Calculated properties

gas-phase dissociation CF3C≡CF⁻ → CF3CC⁻ + F, parent molecule: tetrafluoropropyne / ωB97M-V//ωB97X-D3(BJ) (remark: not checked against measurements) / ΔE$_{diss}$(0 K): 2.43 eV